* F6RuSr (P-1): r2SCAN volume 12.8 Å³/atom
* FeMo16W15 (F-43m): PBEsol volume 15.4 Å³/atom
* AlAuCuInTe4 (I-4): HSE06+D3 volume 28.8 Å³/atom
* orthorhombic perovskite CaCl3K: r2SCAN+rVV10 volume 27.9 Å³/atom